Relaxed structures from a DFT study of interstitial H at the Si core of the 90° Shockley partial in SiC (F-43m)

They can include metastable forms and reference structures, such as a clean host or a free molecule. Learned potentials proposed many of the starting structures, and made any amorphous part.

The defect in the dipole's cell (C288HSi288, charge -1), relaxed in r2SCAN:
577
Lattice="15.0888 -15.1411 0.0158 16.9147 15.1411 -0.0209 0 0 12.3218" pbc="T T T"
C 12.051 -10.412 0.01
Si 13.835 -9.776 0.009
C 8.441 -7.874 0.016
C 13.823 -7.883 0.007
Si 15.608 -7.253 0.006
C 15.646 -5.364 0.005
C 20.927 -5.383 0.007
Si 22.699 -4.789 0.023
Si 6.601 -4.683 0.009
Si 12.095 -4.715 0.004
Si 17.433 -4.734 0.003
C 22.752 -2.902 0.023
C 27.842 -2.917 0.006
C 6.524 -2.792 0.004
C 12.21 -2.836 0.005
C 17.542 -2.845 0
Si 2.874 -2.194 0.007
Si 14.04 -2.193 0.003
C 2.618 -0.307 0.021
C 14.33 -0.316 0.01
Si 16.108 0.322 -0.004
Si 6.074 0.375 -0.001
C 16.287 2.211 -0.002
C 27.264 2.16 0.004
Si 18.082 2.843 -0.006
Si 29.04 2.832 -0.008
Si 12.819 2.887 -0.003
C 18.156 4.735 0
C 23.548 4.687 0.027
C 12.868 4.76 0.003
Si 25.35 5.338 0.004
Si 9.345 5.387 -0.007
Si 14.626 5.373 0.001
Si 19.95 5.358 0.004
C 9.338 7.243 0.001
C 14.635 7.254 0.005
C 19.966 7.257 0.001
Si 11.102 7.849 0.02
Si 16.398 7.887 -0.001
Si 21.755 7.895 0.005
C 11.079 9.714 0.047
C 16.361 9.775 -0.006
C 21.73 9.796 -0.005
Si 12.824 10.353 0.005
Si 18.125 10.411 -0.009
C 18.027 12.3 -0.018
Si 23.543 2.76 0.064
Si 24.521 -2.325 0.169
C 25.054 -0.5 0.604
C 26.587 -0.493 1.314
Si 8.791 0.526 1.296
C 13.048 -12.934 1.544
Si 14.811 -12.295 1.548
C 14.736 -10.406 1.548
C 20.028 -10.366 1.536
Si 16.505 -9.771 1.547
C 11.129 -7.883 1.549
C 16.491 -7.885 1.546
C 21.773 -7.879 1.544
Si 12.93 -7.251 1.549
Si 18.262 -7.252 1.545
C 18.293 -5.371 1.544
C 7.548 -5.291 1.548
Si 20.067 -4.755 1.546
Si 9.369 -4.654 1.518
Si 14.774 -4.728 1.547
C 20.152 -2.87 1.539
C 14.886 -2.839 1.548
C 9.41 -2.734 1.471
Si 16.7 -2.205 1.54
Si 11.342 -2.143 1.517
C 22.174 -0.382 1.489
C 11.714 -0.301 1.523
C 16.95 -0.32 1.529
Si 13.471 0.32 1.531
Si 18.767 0.31 1.5
Si 30.169 0.313 1.506
C 3.255 2.23 1.532
C 13.644 2.214 1.537
C 18.964 2.199 1.528
C 8.426 2.349 1.504
Si 15.42 2.843 1.537
Si 20.795 2.806 1.533
Si 4.981 2.903 1.521
Si 10.195 2.924 1.523
C 15.494 4.734 1.541
C 20.847 4.712 1.542
C 26.242 4.671 1.538
C 10.216 4.787 1.542
Si 6.696 5.405 1.52
Si 11.985 5.371 1.543
Si 17.272 5.366 1.539
C 17.289 7.259 1.54
C 22.666 7.257 1.548
Si 13.744 7.868 1.546
Si 19.069 7.892 1.539
C 13.711 9.748 1.548
C 19.038 9.789 1.534
Si 15.459 10.394 1.535
Si 20.819 10.435 1.533
C 15.366 12.28 1.521
Si 17.105 12.93 1.519
C 16.883 14.822 1.51
Si 11.129 -9.799 1.552
Si 23.545 -7.296 1.553
Si 7.543 -7.223 1.559
C 12.969 -5.355 1.55
C 23.541 -5.446 1.56
Si 25.29 -4.841 1.625
C 3.82 -2.81 1.552
Si 21.925 -2.273 1.553
Si 26.962 -2.33 1.553
Si 5.607 -2.133 1.563
C 5.324 -0.249 1.595
Si 3.48 0.345 1.557
Si 26.266 2.732 1.55
Si 22.653 5.333 1.566
C 11.987 7.239 1.556
C 25.262 -2.996 1.714
C 24.383 2.11 1.655
Si 23.92 0.233 1.868
Si 8.597 -2.101 3.044
C 9.083 -0.285 2.974
C 29.27 -0.336 3.004
Si 21.344 0.269 3.018
Si 27.396 0.265 2.96
Si 7.567 2.961 3.04
C 15.708 -12.926 3.086
Si 17.46 -12.286 3.09
C 12.047 -10.42 3.088
C 17.392 -10.402 3.087
Si 13.832 -9.781 3.087
Si 19.148 -9.761 3.085
C 8.44 -7.879 3.096
C 13.823 -7.888 3.087
C 19.13 -7.889 3.086
Si 15.608 -7.256 3.085
Si 20.894 -7.275 3.086
Si 10.236 -7.225 3.087
C 15.648 -5.368 3.084
C 20.903 -5.417 3.087
C 10.256 -5.301 3.078
Si 22.669 -4.848 3.093
Si 12.081 -4.698 3.087
Si 17.433 -4.736 3.083
Si 6.649 -4.63 3.092
C 22.677 -3.02 3.089
C 17.54 -2.85 3.079
C 27.844 -2.905 3.1
C 12.164 -2.804 3.093
C 6.638 -2.666 3.091
Si 2.86 -2.196 3.083
Si 14.02 -2.188 3.084
Si 19.328 -2.225 3.077
C 2.612 -0.306 3.076
C 14.283 -0.306 3.096
C 19.554 -0.336 3.056
Si 0.814 0.323 3.064
Si 10.863 0.34 3.064
Si 16.097 0.322 3.078
C 11.011 2.23 3.063
C 16.285 2.21 3.075
C 21.66 2.158 3.095
C 27.239 2.165 3.063
C 5.814 2.352 3.076
Si 12.784 2.847 3.072
Si 18.084 2.839 3.071
Si 29.028 2.822 3.058
C 12.844 4.73 3.083
C 18.158 4.734 3.077
C 23.545 4.685 3.127
C 7.573 4.812 3.061
Si 25.35 5.334 3.086
Si 9.341 5.394 3.077
Si 14.614 5.358 3.08
Si 19.954 5.359 3.081
C 14.626 7.242 3.084
C 9.336 7.25 3.085
C 19.975 7.265 3.079
Si 11.104 7.842 3.102
Si 16.392 7.88 3.08
Si 21.769 7.909 3.084
C 11.088 9.697 3.129
C 16.356 9.769 3.075
C 21.758 9.831 3.075
Si 12.823 10.355 3.093
Si 18.119 10.406 3.071
C 18.019 12.296 3.061
Si 14.459 12.916 3.053
Si 6.014 0.501 3.207
Si 23.532 2.76 3.184
Si 24.357 -2.349 3.266
C 23.846 -0.514 3.73
Si 8.093 0.507 4.304
C 22.309 -0.502 4.403
C 26.731 -0.38 4.546
C 13.03 -12.938 4.619
Si 14.801 -12.3 4.624
C 14.73 -10.41 4.627
C 20.025 -10.364 4.636
Si 11.147 -9.776 4.63
Si 16.501 -9.774 4.627
C 11.139 -7.87 4.626
C 16.487 -7.888 4.626
C 21.774 -7.88 4.629
Si 18.258 -7.257 4.625
Si 23.545 -7.288 4.641
Si 7.542 -7.225 4.637
Si 12.935 -7.245 4.625
C 12.973 -5.351 4.621
C 18.289 -5.378 4.624
C 23.542 -5.431 4.646
C 7.546 -5.296 4.633
Si 20.061 -4.769 4.625
Si 9.364 -4.656 4.632
Si 14.777 -4.728 4.622
C 20.139 -2.895 4.62
C 3.797 -2.831 4.62
C 14.889 -2.841 4.618
C 9.399 -2.734 4.638
Si 21.908 -2.33 4.611
Si 26.957 -2.274 4.63
Si 16.7 -2.205 4.617
Si 5.567 -2.142 4.623
Si 11.299 -2.149 4.649
C 16.943 -0.32 4.612
Si 3.404 0.334 4.635
Si 13.436 0.336 4.641
Si 18.744 0.313 4.598
Si 30.141 0.309 4.563
C 3.244 2.229 4.621
C 13.635 2.219 4.619
C 18.951 2.204 4.614
C 8.43 2.32 4.571
Si 15.42 2.843 4.615
Si 20.775 2.82 4.619
Si 26.336 2.81 4.636
Si 4.972 2.908 4.625
Si 10.192 2.891 4.604
C 15.492 4.732 4.62
C 20.839 4.721 4.626
C 26.277 4.715 4.621
C 10.212 4.761 4.613
Si 22.646 5.344 4.648
Si 6.696 5.4 4.608
Si 11.98 5.362 4.627
Si 17.271 5.362 4.618
C 11.984 7.231 4.639
C 17.286 7.254 4.619
C 22.662 7.262 4.629
Si 13.743 7.862 4.626
Si 19.066 7.886 4.619
C 13.711 9.738 4.627
C 19.031 9.78 4.612
Si 15.456 10.393 4.614
Si 20.81 10.423 4.612
C 15.361 12.284 4.599
Si 17.1 12.93 4.597
C 16.868 14.823 4.571
Si 25.298 -4.83 4.684
C 25.276 -2.977 4.739
C 5.149 -0.282 4.666
C 11.583 -0.268 4.683
C 24.556 2.143 4.74
Si 24.987 0.259 4.952
C 7.802 -0.276 6.024
Si 21.517 0.26 6.046
Si 8.314 -2.126 6.116
C 19.642 -0.338 6.097
C 29.354 -0.34 6.123
Si 0.784 0.32 6.149
Si 16.102 0.321 6.145
Si 27.563 0.264 6.08
C 21.692 2.159 6.136
Si 7.588 2.925 6.125
C 7.575 4.783 6.141
C 18.016 12.294 6.142
Si 14.465 12.906 6.141
C 15.696 -12.927 6.166
Si 17.446 -12.284 6.168
C 12.051 -10.413 6.171
C 17.388 -10.397 6.168
Si 13.834 -9.777 6.169
Si 19.144 -9.745 6.167
C 8.441 -7.876 6.178
C 13.823 -7.884 6.167
C 19.134 -7.872 6.167
Si 15.608 -7.254 6.166
Si 20.905 -7.258 6.169
Si 10.24 -7.233 6.168
C 15.647 -5.365 6.164
C 20.926 -5.384 6.17
C 10.271 -5.322 6.158
Si 22.698 -4.789 6.184
Si 6.597 -4.688 6.172
Si 12.092 -4.711 6.162
Si 17.433 -4.735 6.163
C 22.753 -2.902 6.184
C 27.841 -2.919 6.167
C 6.514 -2.799 6.165
C 12.2 -2.823 6.159
C 17.544 -2.846 6.157
Si 2.857 -2.198 6.164
Si 14.039 -2.196 6.159
Si 19.34 -2.221 6.151
C 2.569 -0.313 6.163
C 14.309 -0.315 6.153
Si 6.018 0.359 6.173
C 16.282 2.211 6.156
C 27.263 2.159 6.165
C 5.866 2.255 6.15
C 11.068 2.339 6.16
Si 18.081 2.842 6.153
Si 23.543 2.76 6.224
Si 29.039 2.832 6.153
Si 12.822 2.891 6.162
C 18.154 4.733 6.16
C 23.548 4.686 6.188
C 12.865 4.76 6.168
Si 25.35 5.338 6.165
Si 9.342 5.378 6.154
Si 14.626 5.373 6.163
Si 19.949 5.356 6.164
C 9.337 7.236 6.161
C 14.632 7.252 6.166
C 19.964 7.254 6.162
Si 11.101 7.845 6.181
Si 16.395 7.884 6.16
Si 21.753 7.891 6.166
C 11.078 9.711 6.208
C 16.356 9.771 6.155
C 21.726 9.791 6.156
Si 12.823 10.351 6.166
Si 18.119 10.406 6.152
Si 24.521 -2.325 6.33
Si 10.912 0.491 6.302
C 25.055 -0.5 6.765
Si 8.821 0.496 7.393
C 26.588 -0.494 7.476
C 9.412 -2.715 7.629
C 22.174 -0.381 7.648
C 13.045 -12.935 7.706
Si 14.807 -12.295 7.709
C 14.734 -10.406 7.709
C 20.024 -10.372 7.697
Si 11.129 -9.799 7.713
Si 16.503 -9.771 7.709
C 11.129 -7.882 7.71
C 16.489 -7.885 7.707
C 21.773 -7.891 7.705
Si 12.931 -7.252 7.708
Si 18.26 -7.252 7.707
Si 23.543 -7.3 7.714
Si 7.545 -7.221 7.72
C 12.971 -5.356 7.705
C 18.292 -5.37 7.705
C 23.539 -5.449 7.72
C 7.549 -5.288 7.708
Si 20.067 -4.755 7.708
Si 14.775 -4.729 7.705
Si 9.369 -4.645 7.678
C 20.151 -2.869 7.7
C 3.803 -2.823 7.712
C 14.889 -2.839 7.702
Si 21.925 -2.273 7.714
Si 26.962 -2.331 7.714
Si 16.704 -2.204 7.695
Si 5.582 -2.143 7.717
Si 11.349 -2.147 7.689
C 5.204 -0.273 7.705
C 11.785 -0.3 7.738
C 16.959 -0.318 7.675
Si 3.414 0.336 7.687
Si 13.525 0.326 7.712
Si 18.772 0.311 7.653
Si 30.165 0.312 7.67
C 3.243 2.228 7.687
C 13.654 2.219 7.702
C 18.967 2.201 7.686
C 8.452 2.31 7.652
Si 26.266 2.731 7.712
Si 15.429 2.847 7.7
Si 20.797 2.807 7.692
Si 4.973 2.9 7.676
Si 10.204 2.934 7.7
C 15.497 4.736 7.702
C 20.848 4.713 7.702
C 26.242 4.671 7.699
C 10.218 4.788 7.706
Si 22.654 5.334 7.727
Si 6.697 5.388 7.683
Si 11.987 5.373 7.709
Si 17.274 5.367 7.701
C 11.986 7.239 7.719
C 17.288 7.258 7.701
C 22.667 7.258 7.709
Si 13.744 7.868 7.708
Si 19.067 7.89 7.7
C 13.709 9.747 7.709
C 19.033 9.784 7.695
Si 15.457 10.393 7.696
Si 20.812 10.428 7.694
C 15.363 12.279 7.683
Si 17.101 12.929 7.681
C 16.876 14.821 7.675
Si 25.288 -4.842 7.786
C 24.383 2.11 7.816
C 25.261 -2.997 7.874
Si 23.92 0.233 8.029
C 9.146 -0.261 9.136
Si 27.397 0.265 9.123
C 15.706 -12.927 9.248
C 12.048 -10.42 9.25
C 17.39 -10.403 9.248
Si 13.832 -9.781 9.248
Si 19.147 -9.763 9.246
C 13.823 -7.888 9.247
C 19.129 -7.89 9.246
Si 15.607 -7.255 9.247
Si 20.894 -7.278 9.245
Si 10.236 -7.221 9.248
C 15.647 -5.366 9.245
C 20.903 -5.419 9.247
C 10.258 -5.294 9.238
Si 12.087 -4.705 9.243
Si 17.432 -4.734 9.244
C 22.676 -3.021 9.25
C 12.183 -2.819 9.243
C 17.539 -2.847 9.239
C 6.641 -2.651 9.244
Si 2.858 -2.198 9.247
Si 14.038 -2.186 9.245
Si 19.328 -2.223 9.237
Si 8.62 -2.067 9.213
C 2.607 -0.306 9.244
C 14.349 -0.308 9.249
C 19.554 -0.334 9.215
C 29.271 -0.336 9.17
Si 0.81 0.322 9.231
Si 16.131 0.323 9.234
Si 21.344 0.269 9.178
C 11.027 2.234 9.236
C 16.297 2.213 9.236
C 27.239 2.165 9.224
C 5.81 2.328 9.227
Si 12.798 2.85 9.245
Si 18.091 2.842 9.232
Si 29.028 2.822 9.22
Si 7.576 2.899 9.205
C 12.85 4.734 9.247
C 18.162 4.737 9.238
C 7.574 4.774 9.216
Si 25.351 5.335 9.247
Si 9.335 5.39 9.24
Si 14.619 5.36 9.244
Si 19.957 5.361 9.242
C 9.332 7.248 9.244
C 14.628 7.244 9.246
C 19.977 7.268 9.239
Si 16.393 7.881 9.241
Si 21.771 7.912 9.245
C 16.356 9.77 9.236
C 21.761 9.835 9.234
Si 18.119 10.406 9.233
C 18.017 12.295 9.223
Si 14.46 12.916 9.215
Si 17.457 -12.287 9.251
C 8.441 -7.877 9.257
Si 22.668 -4.849 9.253
Si 6.652 -4.619 9.251
C 27.844 -2.905 9.262
H 7.263 0.153 9.276
Si 10.941 0.331 9.276
Si 5.873 0.481 9.258
C 21.661 2.159 9.256
Si 23.532 2.761 9.345
C 23.546 4.686 9.288
Si 11.102 7.841 9.264
C 11.087 9.696 9.29
Si 12.822 10.355 9.255
Si 24.356 -2.35 9.427
C 23.845 -0.514 9.891
C 22.307 -0.502 10.564
C 26.731 -0.38 10.708
Si 30.146 0.31 10.73
C 16.879 14.824 10.743
C 13.033 -12.937 10.782
Si 14.804 -12.3 10.787
C 14.731 -10.409 10.79
C 20.027 -10.368 10.793
Si 11.148 -9.776 10.79
Si 16.502 -9.774 10.789
C 11.139 -7.869 10.786
C 16.487 -7.888 10.788
C 21.776 -7.884 10.785
Si 18.258 -7.256 10.786
Si 23.545 -7.288 10.801
Si 7.545 -7.219 10.797
Si 12.936 -7.246 10.786
C 12.975 -5.354 10.782
C 18.287 -5.377 10.785
C 23.542 -5.431 10.806
C 7.551 -5.286 10.792
Si 20.06 -4.768 10.785
Si 25.298 -4.83 10.845
Si 14.777 -4.727 10.784
Si 9.372 -4.644 10.793
C 20.137 -2.894 10.781
C 3.808 -2.823 10.781
C 14.892 -2.84 10.783
C 9.419 -2.715 10.805
Si 21.907 -2.33 10.772
Si 26.956 -2.273 10.792
Si 11.354 -2.15 10.805
Si 16.703 -2.202 10.781
Si 5.585 -2.135 10.779
C 5.195 -0.267 10.812
C 11.748 -0.316 10.822
C 16.954 -0.317 10.78
Si 3.423 0.338 10.8
Si 13.504 0.316 10.798
Si 18.749 0.315 10.763
Si 8.812 0.537 10.847
C 3.249 2.23 10.78
C 13.654 2.213 10.782
C 18.955 2.206 10.777
C 8.428 2.353 10.751
Si 15.429 2.843 10.777
Si 20.777 2.822 10.781
Si 26.336 2.811 10.797
Si 4.979 2.903 10.784
Si 10.199 2.918 10.772
C 15.497 4.734 10.782
C 20.841 4.724 10.787
C 26.277 4.716 10.782
C 10.218 4.785 10.771
Si 22.647 5.347 10.809
Si 6.701 5.392 10.762
Si 11.985 5.371 10.788
Si 17.275 5.365 10.779
C 11.987 7.238 10.8
C 17.289 7.257 10.78
C 22.665 7.266 10.79
Si 13.745 7.866 10.788
Si 19.069 7.889 10.779
C 13.714 9.742 10.788
C 19.036 9.784 10.772
Si 15.459 10.396 10.775
Si 20.815 10.43 10.772
C 15.364 12.286 10.761
Si 17.104 12.932 10.76
C 25.276 -2.976 10.9
C 24.556 2.144 10.901
Si 24.986 0.26 11.113
C 7.821 -0.281 12.232
Si 21.516 0.26 12.209
Si 27.563 0.265 12.241
C 15.705 -12.926 12.329
Si 17.455 -12.285 12.332
C 17.392 -10.398 12.329
Si 19.148 -9.746 12.326
C 19.136 -7.872 12.326
Si 20.906 -7.258 12.326
Si 10.241 -7.232 12.328
C 10.273 -5.323 12.319
Si 19.339 -2.221 12.314
Si 8.328 -2.128 12.292
C 19.641 -0.338 12.263
C 29.355 -0.339 12.284
Si 0.809 0.322 12.319
Si 10.818 0.503 12.305
C 21.692 2.159 12.298
C 5.869 2.263 12.311
C 11.069 2.356 12.311
Si 7.58 2.949 12.291
C 7.575 4.802 12.304
Si 14.466 12.907 12.302
